DFT results

LAK on r²SCAN geometries predicts that an O atom (bonded to 2 In and 1 Zn; to 3 In and 1 Zn without the defect; 2.11 Å from the defect) at an O vacancy holding one H (charge +1; as H on metal; the missing O was bonded to 2 In and 2 Zn; nearest metals Zn at 1.7 Å, In at 2.3 Å, Zn at 2.4 Å, In at 2.8 Å and Zn at 4.3 Å) in amorphous InGaZnO4 of low density (5.24 g/cm³) (remark: such values missed their lab check; a learned potential made the glass; includes a lasting rearrangement of the glass) has a quadrupole coupling C_Q of ¹⁷O of 5.26 MHz.